First-principles data

Q: What does PBEsol + non-self-consistent spin-orbit coupling on rescaled r²SCAN geometries give for TaC in Fm-3m (remark: not checked against measurements)?
A: The area-normalized bulk ballistic conductance G_bal/A along [001] at 300 K is 0.948 ×10¹⁵ S/m².